Simulation summary

Calculations on neutral antisite magnesium on the rhodium sublattice (MgRh) in MgRhCo2C (P4/mmm) (30-atom supercell) with r2SCAN yield a density of states within about 0.4 eV of the Fermi level of 0.536 states/eV per atom, a spin polarisation near the Fermi level of -17.99 %, a net spin moment of the cell of 13.07 μB and a largest spin moment on one atom of 1.347 μB.
With r²SCAN+D3(BJ)-ATM, we obtain for Mg2CuGaS4 (I-42m) a calculated widest gap near the Fermi level of 2.056 eV and a calculated gap between filled and empty levels of 2.056 eV.